Compound & Space group & Method & Effective mass of electrons [m_0] \\
\hline
CsKSe & P4/nmm & PBEsol & 0.27 \\
C12H8AuN5O3 & C2 & HISS & 2.98 \\